Simulation summary

1. N$_{8}$Nb$_{5}$Ta$_{3}$ [Imm2, #44]: PET-OMAD-S (machine-learned potential) volume 10 Å³ per atom
2. O$_{6}$PbSrTi$_{2}$ [P4/mmm, #123], at the lattice parameters of PbCaTi$_{2}$O$_{6}$: DFT (LDA) theoretical smallest direct gap 1.546 eV